Relaxed structures from a DFT study of interstitial O near the interface of amorphous Al2O3 on amorphous In3GaZn2O8

They can include metastable forms and reference structures, such as a clean host or a free molecule. Learned potentials proposed many of the starting structures, and made any amorphous part.

A periodic cell (Al52Ga10In30O159Zn20), relaxed in r2SCAN:
271
Lattice="11 0 0 0 11 0 0 0 26.1985" pbc="T T T"
O 0.381 10.144 0.149
O 7.476 9.424 0.246
In 8.352 3.486 0.281
O 5.593 6.997 0.543
In 2.521 3.761 0.601
Zn 3.568 0.542 0.705
Zn 6.787 0.149 0.847
O 3.852 9.492 0.949
O 9.251 5.2 0.968
In 3.5 7.334 1.017
Ga 5.757 5.165 1.063
In 9.334 9.133 1.112
O 5.958 3.17 1.155
O 1.362 7.817 1.171
O 3.863 5.174 1.441
In 0.105 6.089 1.433
Zn 0.038 2.497 1.589
O 9.171 2.279 1.726
O 3.278 2.104 1.949
Zn 1.165 9.712 1.939
O 3.063 10.056 2.101
O 1.019 4.05 2.258
O 9.42 7.506 2.436
O 5.807 0.128 2.517
O 0.816 0.865 2.563
O 8.821 10.555 2.574
Zn 8.46 5.711 2.67
In 5.323 2.156 2.834
O 6.527 5.612 2.78
O 3.901 7.34 3.109
Zn 4.123 5.219 3.427
Ga 10.296 0.164 3.495
Ga 2.319 1.539 3.484
Zn 8.841 2.779 3.535
O 0.561 6.56 3.618
O 0.187 9.491 3.663
In 4.311 9.458 3.689
O 7.152 1.994 3.969
O 9.438 4.545 4.019
O 4.715 3.566 4.247
Ga 10.172 7.762 4.151
O 6.198 8.91 4.22
In 7.261 10.727 4.19
In 0.648 4.468 4.307
Zn 2.307 7.159 4.265
O 3.495 0.391 4.365
O 10.002 1.541 4.621
In 6.459 6.876 4.596
O 2.662 5.33 4.819
O 1.759 2.614 4.882
O 8.554 7.153 5.065
O 2.949 8.711 5.266
Zn 1.187 9.519 5.375
O 8.824 10.177 5.614
In 6.321 2.895 5.665
O 6.869 5.008 5.715
O 10.859 8.127 5.925
O 6.312 0.496 6.004
Zn 4.279 0.534 6.109
In 8.977 5.01 6.081
In 3.152 3.914 6.177
O 0.124 4.867 6.305
O 5.176 6.955 6.284
In 9.171 1.058 6.496
Zn 1.192 1.612 6.517
O 4.519 2.408 6.64
O 8.146 2.965 6.77
In 8.885 8.428 6.893
O 1.208 10.676 6.872
Zn 0.403 6.587 7.075
In 3.892 8.251 7.168
Zn 5.869 5.501 7.341
O 10.637 1.971 7.539
O 4.291 10.303 7.646
O 2.126 2.873 7.726
O 9.386 6.44 7.683
O 1.797 7.769 7.896
In 6.428 10.765 8.017
O 4.172 4.754 8.09
O 7.175 8.751 8.05
Ga 0.945 9.484 8.219
O 8.357 0.558 8.393
In 3.988 2.584 8.717
O 10.187 9.168 8.802
O 5.941 1.726 8.911
In 7.779 2.78 8.868
O 6.838 4.828 8.932
In 0.391 3.037 9.102
Zn 8.644 5.606 9.266
O 4.374 8.049 9.287
O 9.454 3.856 9.708
Zn 2.295 7.509 9.839
O 1.806 9.673 9.853
In 3.939 10.136 9.882
O 3.237 1.111 10.017
In 6.574 8.203 9.992
In 4.843 5.209 10.066
In 9.276 0.07 10.17
O 6.058 10.254 10.22
Ga 10.174 8.051 10.344
O 10.837 1.373 10.41
O 1.853 3.733 10.392
O 8.518 7.205 10.428
O 0.546 6.907 10.634
Zn 1.472 0.448 10.677
O 4.645 3.256 10.73
Zn 5.964 1.622 10.915
O 7.957 1.661 10.877
O 3.215 6.301 11.073
O 6.032 6.488 11.181
O 9.863 9.517 11.521
Ga 3.013 2.723 11.565
In 9.263 2.929 11.838
In 1.446 5.296 11.85
O 3.725 9.536 12.011
Zn 7.897 6.35 12.141
O 2.097 1.276 12.337
In 4.493 7.484 12.297
O 10.857 4.003 12.426
O 7.961 4.497 12.581
O 6.262 8.597 12.63
O 5.286 1.244 12.679
Zn 5.513 10.362 12.768
O 2.892 4.048 12.855
O 10.006 1.393 13.303
Ga 9.917 8.954 13.294
O 8.697 7.551 13.492
Ga 0.826 1.429 13.612
In 2.444 9.465 13.636
O 0.617 8.362 13.723
O 0.929 5.641 14.042
O 3.399 7.526 13.998
Ga 5.875 2.057 14.192
O 5.678 3.902 14.231
Al 10.958 4.21 14.154
Al 7.532 4.2 14.268
Zn 3.847 4.497 14.348
O 7.685 2.4 14.475
In 7.124 8.505 14.555
O 1.283 10.928 14.576
O 6.332 10.445 14.653
O 0.907 2.862 14.757
O 9.393 9.911 14.813
Al 0.744 7.081 14.946
O 9.431 4.488 15.003
In 9.131 1.068 15.212
O 7.269 5.694 15.334
O 3.053 9.384 15.71
Al 3.632 7.636 15.841
O 5.224 1.567 15.912
O 4.034 5.76 15.888
Al 8.959 5.956 15.933
O 10.198 7.24 15.852
O 5.61 7.675 15.917
O 1.912 6.893 16.224
Al 6.125 0.058 16.267
O 2.98 3.518 16.29
Al 9.749 8.945 16.298
Al 1.798 10.509 16.262
Al 5.758 5.842 16.369
Al 1.207 2.632 16.519
O 8.064 8.454 16.609
O 10.365 2.048 16.715
Al 2.356 5.189 16.672
O 7.804 0.385 16.786
O 2.037 1.124 16.874
Al 4.516 2.861 16.942
O 0.263 9.709 16.938
O 0.612 4.314 17.048
O 5.716 4.172 17.212
Al 9.754 3.573 17.41
O 5.48 9.847 17.377
O 8.865 5.151 17.51
Al 6.519 8.274 17.468
O 8.015 2.872 17.835
O 3.848 7.757 17.841
O 6.601 6.406 17.948
Al 7.247 4.449 18.102
O 2.567 10.244 18.217
Al 7.89 1.213 18.342
Al 4.074 9.409 18.334
O 4.179 2.013 18.433
O 2.522 5.308 18.426
Al 2.512 1.119 18.702
Al 0.809 9.617 18.674
O 1.398 2.571 18.782
Al 2.688 6.97 18.91
Al 1.083 4.378 19.064
O 6.448 0.592 19.179
O 10.162 3.498 19.211
O 1.3 7.994 19.152
O 6.809 8.558 19.227
O 10.13 9.098 19.288
O 9.297 0.882 19.374
Al 10.858 1.853 19.527
O 0.011 5.748 19.484
O 0.765 0.214 19.555
Al 7.193 6.827 19.667
Al 5.035 1.534 19.937
O 7.482 4.744 19.86
Al 10.64 7.444 19.919
Al 9.405 5.047 20.002
O 8.896 6.82 20.046
O 4.512 9.377 20.128
Al 6.359 9.994 20.295
Al 9.449 10.357 20.277
O 3.329 0.875 20.392
O 3.43 6.792 20.495
O 1.831 4.303 20.849
O 5.912 6.405 20.839
O 5.879 2.846 20.903
O 7.946 10.208 21.093
O 0.407 1.92 21.268
Al 6.09 4.656 21.273
Al 4.802 7.774 21.261
O 5.532 0.37 21.407
Al 0.92 0.206 21.463
O 2.04 9.834 21.542
Al 3.757 10.471 21.493
Al 2.936 5.495 21.567
O 0.124 7.443 21.63
O 9.754 4.676 21.718
O 10.384 10.415 21.748
O 6.148 8.771 21.941
Al 1.374 3.104 22.06
O 4.341 4.566 22.142
Al 6.4 1.726 22.237
Al 1.684 8.163 22.383
Al 0.147 5.774 22.538
O 3.617 8.295 22.55
O 8.101 2.125 22.686
O 1.925 6.325 22.733
Al 7.547 9.488 22.653
O 7.148 4.77 22.775
O 2.773 2.41 22.943
Al 8.698 3.857 22.88
O 0.703 4.086 23.296
O 3.928 10.896 23.323
O 0.98 0.44 23.431
Al 10.45 9.989 23.442
Al 4.115 3.429 23.494
O 8.985 8.857 23.473
O 5.559 2.401 23.651
O 6.999 10.936 23.652
Al 2.615 0.899 23.865
O 0.742 8.813 23.858
O 10.18 5.988 23.996
O 5.021 6.363 23.992
Al 8.3 1.167 24.221
Al 6.561 5.68 24.209
Al 4.091 7.788 24.161
Al 5.339 10.697 24.383
O 9.282 3.566 24.524
Al 9.293 7.376 24.476
O 9.777 0.286 24.556
O 7.576 7.039 24.804
O 5.319 8.985 24.801
Al 10.968 4.154 24.885
Al 0.455 0.74 25.339
O 3.99 3.406 25.275
O 2.731 7.817 25.252
O 2.279 0.844 25.547
O 6.574 4.493 25.525
O 7.441 1.754 25.64
Al 5.698 2.616 25.566
Al 1.016 8.425 25.618
O 5.182 0.77 25.796
O 0.307 2.487 25.807
Al 6.516 8.116 25.796
O 10.23 7.861 25.882
O 1.05 5.066 25.976

A periodic cell (Al52Ga10In30O159Zn20), relaxed in r2SCAN:
271
Lattice="11 0 0 0 11 0 0 0 26.1985" pbc="T T T"
In 8.316 3.514 0.304
O 7.519 9.478 0.281
O 0.271 10.244 0.261
In 2.547 3.756 0.61
O 5.57 7.123 0.574
Zn 6.867 0.225 0.845
Zn 3.528 0.328 0.759
O 9.316 5.188 0.953
O 5.954 3.186 1.148
Ga 5.745 5.231 1.054
O 1.396 7.831 1.098
In 3.533 7.474 1.181
In 9.366 9.194 1.165
O 3.863 5.224 1.429
In 0.146 6.125 1.394
Zn 0.028 2.508 1.599
O 9.158 2.278 1.714
O 3.299 9.699 1.822
O 3.297 2.053 1.912
Zn 1.357 9.796 1.975
O 1.068 4.01 2.273
O 9.454 7.515 2.424
O 5.841 0.122 2.481
O 0.859 0.86 2.572
Zn 8.499 5.724 2.645
O 8.837 10.588 2.627
O 6.574 5.64 2.73
In 5.322 2.137 2.806
O 4.007 7.264 3.222
Zn 4.102 5.182 3.424
Ga 10.341 0.162 3.519
Ga 2.34 1.602 3.476
Zn 8.848 2.773 3.532
O 0.612 6.57 3.587
O 0.237 9.491 3.629
In 4.315 9.519 3.631
O 7.153 1.999 3.957
O 9.45 4.547 4
Ga 10.201 7.753 4.132
O 4.705 3.543 4.216
O 6.183 8.943 4.232
In 7.273 10.736 4.192
O 3.535 0.426 4.306
In 0.652 4.478 4.3
Zn 2.347 7.157 4.321
O 10.031 1.558 4.623
In 6.42 6.895 4.552
O 2.655 5.322 4.841
O 1.767 2.624 4.897
O 8.547 7.159 5.034
O 2.96 8.758 5.239
Zn 1.184 9.526 5.369
In 6.311 2.908 5.643
O 8.846 10.193 5.612
O 6.85 5.022 5.68
O 10.862 8.125 5.899
O 6.324 0.515 6.001
Zn 4.29 0.544 6.078
In 8.96 5.033 6.052
In 3.135 3.925 6.211
O 0.11 4.881 6.292
O 5.172 6.966 6.276
In 9.166 1.079 6.489
Zn 1.18 1.619 6.518
O 4.514 2.416 6.631
O 8.138 2.985 6.754
In 8.876 8.433 6.862
O 1.201 10.684 6.864
Zn 0.396 6.595 7.071
In 3.901 8.281 7.145
Zn 5.866 5.512 7.322
O 10.629 1.987 7.542
O 4.291 10.329 7.631
O 2.121 2.865 7.742
O 9.376 6.455 7.664
O 1.797 7.783 7.875
O 7.172 8.763 8.029
In 6.428 10.778 8.011
O 4.171 4.754 8.085
Ga 0.943 9.495 8.213
O 8.356 0.574 8.386
In 3.992 2.578 8.715
O 10.186 9.178 8.793
O 5.944 1.734 8.912
In 7.779 2.79 8.855
O 6.834 4.841 8.914
In 0.386 3.042 9.111
Zn 8.643 5.615 9.25
O 4.37 8.062 9.267
O 9.448 3.866 9.704
Zn 2.299 7.515 9.819
O 1.809 9.679 9.845
In 3.942 10.141 9.879
O 3.243 1.113 10.021
In 6.572 8.202 9.965
In 4.844 5.213 10.058
In 9.276 0.075 10.161
O 6.062 10.251 10.211
Ga 10.173 8.059 10.334
O 10.839 1.374 10.409
O 1.854 3.742 10.391
O 8.517 7.212 10.416
O 0.547 6.914 10.615
Zn 1.476 0.451 10.675
O 4.646 3.262 10.728
Zn 5.966 1.634 10.918
O 7.957 1.666 10.872
O 3.216 6.312 11.061
O 6.029 6.5 11.166
O 9.864 9.521 11.515
Ga 3.012 2.735 11.564
In 9.255 2.936 11.835
In 1.445 5.309 11.84
O 3.723 9.541 12.01
Zn 7.894 6.361 12.132
O 2.097 1.286 12.334
In 4.49 7.489 12.293
O 10.856 4.006 12.409
O 7.951 4.505 12.572
O 6.255 8.596 12.64
O 5.29 1.246 12.681
Zn 5.514 10.363 12.77
O 2.894 4.064 12.85
O 10.005 1.398 13.301
Ga 9.915 8.959 13.289
O 8.696 7.557 13.485
Ga 0.824 1.433 13.606
In 2.447 9.47 13.642
O 0.617 8.373 13.726
O 0.918 5.654 14.021
O 3.399 7.529 14
Al 10.956 4.217 14.136
Ga 5.874 2.058 14.196
O 5.676 3.904 14.233
Al 7.531 4.205 14.261
Zn 3.845 4.5 14.35
O 7.684 2.405 14.471
In 7.122 8.504 14.557
O 1.293 10.941 14.581
O 0.911 2.874 14.743
O 6.333 10.448 14.656
O 9.394 9.914 14.81
Al 0.742 7.084 14.941
O 9.43 4.497 14.982
In 9.128 1.071 15.209
O 7.269 5.696 15.333
O 3.047 9.381 15.719
O 10.195 7.242 15.849
Al 3.629 7.63 15.843
O 5.224 1.566 15.917
O 4.034 5.757 15.893
Al 8.962 5.952 15.928
O 5.607 7.672 15.922
O 1.908 6.883 16.221
Al 6.127 0.057 16.272
O 2.981 3.515 16.29
Al 9.747 8.948 16.295
Al 1.796 10.514 16.27
Al 5.759 5.838 16.37
Al 1.204 2.635 16.5
O 8.062 8.461 16.609
O 10.367 2.053 16.702
Al 2.357 5.185 16.682
O 7.807 0.386 16.787
O 2.026 1.133 16.887
Al 4.516 2.86 16.949
O 0.258 9.713 16.942
O 0.618 4.305 17.057
O 5.719 4.169 17.215
Al 9.761 3.568 17.422
O 5.478 9.844 17.378
O 8.87 5.144 17.504
Al 6.518 8.271 17.469
O 8.021 2.87 17.838
O 3.841 7.751 17.846
O 6.608 6.401 17.947
Al 7.252 4.447 18.103
O 2.561 10.248 18.217
Al 7.893 1.213 18.343
Al 4.066 9.407 18.325
O 4.176 2.016 18.444
O 2.526 5.302 18.437
Al 2.509 1.124 18.715
Al 0.805 9.618 18.678
O 1.401 2.571 18.823
Al 2.685 6.965 18.922
Al 1.09 4.373 19.082
O 6.446 0.595 19.172
O 10.161 3.494 19.224
O 1.302 7.996 19.158
O 6.804 8.549 19.229
O 10.13 9.095 19.295
O 9.301 0.883 19.375
O 0.013 5.747 19.475
O 0.764 0.21 19.572
Al 10.86 1.854 19.552
Al 7.197 6.817 19.666
Al 5.033 1.532 19.947
O 7.489 4.738 19.863
Al 10.644 7.44 19.922
Al 9.411 5.047 20.006
O 8.899 6.818 20.046
O 4.506 9.371 20.118
Al 6.355 9.997 20.279
Al 9.446 10.356 20.277
O 3.325 0.867 20.401
O 3.422 6.785 20.51
O 5.908 6.393 20.828
O 5.877 2.836 20.929
O 1.822 4.313 20.884
O 7.938 10.212 21.084
Al 4.806 7.774 21.227
O 0.404 1.916 21.298
Al 6.091 4.649 21.29
O 5.53 0.356 21.394
Al 0.918 0.202 21.474
Al 3.756 10.462 21.504
Al 2.935 5.5 21.602
O 0.132 7.426 21.633
O 2.03 9.832 21.574
O 9.77 4.689 21.721
O 10.375 10.422 21.75
O 6.145 8.767 21.94
Al 1.369 3.104 22.091
O 4.335 4.553 22.166
Al 6.414 1.691 22.253
Al 1.667 8.164 22.413
O 3.635 8.324 22.533
Al 0.15 5.775 22.564
O 8.113 2.149 22.661
Al 7.528 9.519 22.654
O 7.169 4.775 22.779
O 1.932 6.339 22.774
Al 8.714 3.865 22.871
O 2.749 2.384 22.984
O 0.687 4.088 23.32
O 3.945 10.924 23.32
Al 10.426 10.016 23.445
O 0.966 0.402 23.472
Al 4.113 3.394 23.496
O 8.955 8.889 23.483
O 6.998 0.017 23.609
O 5.56 2.369 23.673
Al 2.601 0.858 23.913
O 5.125 6.405 23.912
O 0.644 8.758 23.871
O 10.165 5.986 24.02
Al 4.301 7.869 24.072
Al 8.319 1.247 24.222
Al 6.634 5.705 24.213
Al 5.356 10.767 24.379
O 9.257 3.536 24.529
Al 9.333 7.419 24.488
O 9.76 0.318 24.56
O 5.455 9.048 24.766
Al 10.948 4.161 24.912
O 7.625 7.056 24.86
O 4.001 3.422 25.274
O 2.995 7.714 25.27
Al 0.422 0.777 25.372
O 2.687 9.197 25.413
O 2.257 0.858 25.603
O 7.412 1.762 25.649
Al 5.654 2.594 25.599
O 6.582 4.567 25.564
Al 0.93 8.647 25.676
O 5.133 0.744 25.842
O 0.278 2.509 25.821
Al 6.588 8.164 25.824
O 10.219 7.928 25.912
O 1.073 5.055 25.979

A periodic cell (Al52Ga10In30O159Zn20), relaxed in r2SCAN:
271
Lattice="11 0 0 0 11 0 0 0 26.1985" pbc="T T T"
O 0.269 10.125 0.167
In 8.251 3.472 0.342
O 7.598 9.449 0.253
O 5.574 7.078 0.41
Zn 3.61 0.337 0.738
In 2.55 3.778 0.655
Zn 6.98 0.222 0.783
Ga 5.762 5.207 1.003
O 9.052 5.195 1.009
O 6.035 3.197 1.103
In 9.464 9.057 1.106
In 3.686 7.506 1.173
O 1.029 8.178 1.225
O 3.914 5.183 1.429
In 10.971 5.8 1.504
Zn 0.06 2.317 1.614
O 1.731 6.966 1.634
O 9.185 2.224 1.684
O 3.332 9.663 1.763
O 3.285 2.033 1.894
Zn 1.387 9.975 1.991
O 0.985 3.923 2.309
O 5.887 0.118 2.388
O 9.49 7.414 2.413
O 8.879 10.485 2.586
O 0.877 0.787 2.652
In 5.369 2.109 2.741
O 6.474 5.656 2.724
Zn 8.391 5.736 2.783
O 4.117 7.25 3.253
Zn 4.185 5.137 3.42
Ga 2.378 1.594 3.505
Zn 8.883 2.728 3.502
Ga 10.284 0.034 3.642
In 4.269 9.478 3.65
O 0.243 9.426 3.689
O 0.497 6.459 3.818
O 7.178 1.974 3.927
O 9.415 4.505 4.026
In 7.267 10.736 4.138
O 4.722 3.452 4.162
Zn 2.32 7.08 4.208
Ga 10.174 7.731 4.163
O 3.567 0.396 4.292
O 6.152 8.982 4.265
In 0.63 4.397 4.393
O 10.054 1.545 4.614
In 6.327 6.923 4.566
O 2.692 5.257 4.793
O 1.779 2.582 4.933
O 8.487 7.159 5.002
O 2.922 8.674 5.21
Zn 1.172 9.458 5.418
O 8.879 10.218 5.531
In 6.303 2.883 5.615
O 6.802 5.01 5.656
O 6.354 0.536 5.995
O 10.789 8.133 5.973
Zn 4.312 0.546 6.074
In 8.918 5.02 6.068
In 3.116 3.944 6.261
O 5.159 6.964 6.318
O 0.084 4.822 6.381
In 9.142 1.097 6.479
Zn 1.198 1.571 6.565
O 4.5 2.421 6.625
O 8.121 2.994 6.756
In 8.837 8.441 6.85
O 1.244 10.646 6.887
Zn 0.346 6.579 7.084
In 3.856 8.269 7.147
Zn 5.862 5.493 7.331
O 10.628 1.936 7.561
O 4.294 10.313 7.604
O 9.307 6.444 7.653
O 2.109 2.857 7.765
O 1.768 7.766 7.889
O 7.161 8.773 8.02
In 6.415 10.781 8.014
O 4.154 4.748 8.09
Ga 0.918 9.479 8.243
O 8.346 0.572 8.377
In 3.989 2.557 8.722
O 10.16 9.189 8.82
O 5.941 1.731 8.917
In 7.774 2.791 8.868
O 6.816 4.828 8.922
In 0.366 3.048 9.114
Zn 8.624 5.613 9.266
O 4.365 8.055 9.261
O 9.438 3.871 9.717
Zn 2.267 7.513 9.839
O 1.792 9.661 9.87
In 3.933 10.119 9.88
O 3.235 1.079 9.989
In 6.559 8.195 9.963
In 4.809 5.214 10.066
In 9.282 0.079 10.152
O 6.057 10.244 10.204
O 10.839 1.378 10.419
O 1.822 3.761 10.412
O 8.496 7.213 10.423
Ga 10.149 8.068 10.363
O 0.513 6.907 10.626
Zn 1.482 0.462 10.683
O 4.622 3.255 10.724
Zn 5.96 1.618 10.918
O 7.96 1.675 10.876
O 3.195 6.321 11.066
O 6.019 6.485 11.165
O 9.847 9.531 11.532
Ga 2.994 2.78 11.586
In 9.255 2.926 11.88
In 1.416 5.325 11.874
O 3.739 9.532 12.008
Zn 7.887 6.376 12.155
O 2.112 1.314 12.331
In 4.495 7.473 12.307
O 10.843 4.004 12.472
O 7.997 4.534 12.646
O 6.267 8.579 12.641
O 5.299 1.236 12.676
Zn 5.524 10.351 12.764
O 2.911 4.113 12.859
O 10.04 1.398 13.322
Ga 9.932 8.969 13.307
O 8.713 7.563 13.499
Ga 0.86 1.448 13.633
In 2.467 9.468 13.645
O 0.634 8.38 13.722
O 0.902 5.674 14.027
O 3.406 7.525 14.006
Ga 5.891 2.039 14.192
O 5.667 3.888 14.242
Al 10.976 4.22 14.202
Al 7.494 4.196 14.298
Zn 3.826 4.473 14.409
O 7.706 2.404 14.455
In 7.145 8.524 14.562
O 6.361 10.47 14.637
O 1.327 10.943 14.579
O 0.972 2.888 14.763
O 9.409 9.918 14.827
Al 0.765 7.102 14.954
In 9.167 1.081 15.225
O 9.503 4.447 15.182
O 7.296 5.673 15.372
O 3.1 9.397 15.708
O 5.251 1.573 15.918
O 4.054 5.782 15.916
O 10.223 7.255 15.86
Al 3.652 7.646 15.854
O 5.636 7.675 15.915
Al 8.972 5.994 15.99
O 1.938 6.918 16.221
Al 6.158 0.068 16.261
O 3.026 3.556 16.308
Al 9.775 8.955 16.314
Al 1.848 10.526 16.274
Al 5.77 5.853 16.396
Al 1.265 2.663 16.536
O 8.089 8.426 16.61
O 10.427 2.063 16.705
Al 2.397 5.239 16.733
O 7.841 0.386 16.77
O 2.095 1.153 16.857
O 0.306 9.704 16.924
Al 4.544 2.862 16.957
O 0.682 4.362 17.037
O 5.731 4.18 17.224
Al 9.783 3.629 17.293
O 5.515 9.849 17.343
Al 6.53 8.28 17.47
O 8.892 5.211 17.581
O 8.049 2.901 17.733
O 3.89 7.766 17.884
O 6.602 6.411 17.972
Al 7.27 4.457 18.096
O 2.583 10.257 18.173
Al 7.904 1.258 18.307
Al 4.104 9.443 18.314
O 4.192 2.021 18.445
O 2.569 5.358 18.494
Al 2.527 1.138 18.702
Al 0.861 9.606 18.66
O 1.432 2.604 18.752
O 6.462 0.659 19.139
O 10.191 3.516 19.117
Al 1.097 4.405 19.052
Al 2.808 7.001 19.057
O 1.377 8.009 19.224
O 6.824 8.579 19.218
O 10.16 9.091 19.24
O 9.31 0.892 19.322
O 0.03 5.779 19.436
O 0.787 0.236 19.484
Al 10.861 1.875 19.452
Al 7.191 6.873 19.682
O 7.509 4.694 19.851
Al 9.419 5.048 19.899
Al 10.656 7.45 19.903
Al 5.043 1.553 19.955
O 8.9 6.822 20.03
O 4.526 9.568 20.035
Al 6.313 10.014 20.247
Al 9.433 10.354 20.206
O 3.291 0.948 20.427
O 3.501 6.79 20.686
O 5.866 2.868 20.939
O 1.803 4.314 20.888
O 5.996 6.368 20.907
O 7.927 10.209 21.025
O 0.391 1.917 21.21
Al 6.205 4.618 21.254
Al 0.931 0.214 21.373
O 5.565 0.414 21.382
Al 3.762 10.476 21.428
O 2.032 9.841 21.484
O 9.829 4.63 21.588
O 0.114 7.445 21.625
Al 2.897 5.465 21.666
O 10.386 10.424 21.668
Al 4.913 7.494 21.801
O 6.114 8.811 21.997
Al 1.323 3.082 22.053
Al 6.473 1.726 22.249
O 4.317 4.572 22.263
Al 1.671 8.176 22.353
Al 0.079 5.756 22.491
Al 7.537 9.586 22.616
O 8.132 2.292 22.654
O 3.518 8.378 22.664
O 7.177 4.832 22.795
O 1.845 6.307 22.809
O 2.7 2.383 22.987
Al 8.822 4.101 22.953
O 0.608 4.031 23.313
O 3.961 10.916 23.263
O 0.961 0.424 23.39
O 8.965 8.902 23.414
Al 10.427 10.02 23.361
Al 4.082 3.344 23.493
O 7.035 0.07 23.576
O 5.09 6.714 23.616
O 5.539 2.344 23.664
O 9.764 5.872 23.718
Al 2.604 0.818 23.838
O 0.735 8.847 23.828
Al 6.5 5.794 24.128
Al 8.453 1.427 24.193
Al 4.047 8.009 24.279
Al 5.385 10.844 24.32
Al 9.222 7.38 24.358
O 9.784 0.316 24.499
O 9.312 3.355 24.58
O 7.514 7.123 24.762
Al 0.043 3.784 24.935
O 5.318 9.15 24.887
Al 0.476 0.595 25.297
O 3.95 3.377 25.279
O 6.438 4.609 25.447
O 2.314 0.542 25.518
Al 5.653 2.599 25.549
O 2.747 7.987 25.457
O 7.428 1.768 25.614
Al 0.945 8.481 25.578
O 10.237 7.756 25.737
O 5.162 0.784 25.818
O 0.428 2.285 25.848
Al 6.572 8.24 25.77
O 0.918 4.887 25.988
